DFT results

r²SCAN+rVV10 predicts that CLa3O2 (space group P-3m1, trigonal) has a net magnetic moment μ of 0.00 μ_B/atom.

HSE06 predicts that zinc-blende beryllium polonide has a net magnetic moment μ of 0.00 μ_B/atom.

PBEsol gives LaPdSi (space group I41md, tetragonal) a net magnetic moment μ of 0.00 μ_B/atom.

r2SCAN predicts that Ho3Ni3C2 (space group Imm2) (remark: 4f moments left out) has a net magnetic moment μ of 0.00 μ_B/atom.

r²SCAN+rVV10 gives AlPt2 (space group Fm-3m, cubic) a net magnetic moment μ of 0.00 μ_B/atom.

r2SCAN gives tetragonal scheelite BiVO4 (space group I41/a) a net magnetic moment μ of 0.00 μ_B/atom.

r2SCAN gives B6O18ScSr6Y (space group R-3, rhombohedral) a net magnetic moment μ of 0.00 μ_B/atom.

r2SCAN gives Ba2CrFeO8 (space group P21/m, monoclinic) a net magnetic moment μ of 0.00 μ_B/atom.

r2SCAN gives Ni4YZn2 (space group P42/mnm, tetragonal) a net magnetic moment μ of 0.00 μ_B/atom.

r²SCAN+rVV10 gives ThNH (space group F-43m) a net magnetic moment μ of 0.00 μ_B/atom.

r²SCAN+rVV10 predicts that RbCdBr3 (space group Pnma) has a net magnetic moment μ of 0.00 μ_B/atom.

rev-vdW-DF2 gives MoSTi (space group P4/nmm, tetragonal) a net magnetic moment μ of 0.00 μ_B/atom.

r2SCAN predicts that O6PtSr4 (space group R-3c, rhombohedral) has a net magnetic moment μ of 0.00 μ_B/atom.

r²SCAN+D4 predicts that thorium disulphide (ThS2) (space group P63mc, hexagonal) has a net magnetic moment μ of 0.00 μ_B/atom.

r2SCAN predicts that As2O29Th16 (space group Fmm2, orthorhombic) has a net magnetic moment μ of 0.00 μ_B/atom.

r²SCAN+rVV10 predicts that Na4Pd9Pb3 (space group Pm-3m) has a net magnetic moment μ of 0.00 μ_B/atom.